Simulation summary

Fm-3m Pd(111) on P-3m1 Ba5Ta4O15(0001), fit 2 by r2SCAN+rVV10 => d_min (film–substrate) 2.47 Å, interfacial dipole energy 2.29 eV
Ni(111) (Fm-3m) grown on PbS(111) (Fm-3m) by r2SCAN+rVV10 => d_min (film–substrate) 2.68 Å, interfacial dipole energy 1.15 eV